{"compound": "(101)-oriented alpha-cristobalite SiO2 with 4.9 Q3 Si-OH surface sites per nm²", "system": "band of the umbrella of CH3 bonded to Al (2 modes per cell) at the reacting site after the step O-SiMe3* + AlMe3 → O-AlMe2* + SiMe4 (earlier: SiMe3(NMe2) binds at O-H and loses NMe2 as HNMe2), 1.6 nm² cell", "method": "GGA-PBEsol", "remark": "not checked against measurements; the product may have lower forms", "infrared intensity (per cell, field normal to the surface) [km/mol]": 41}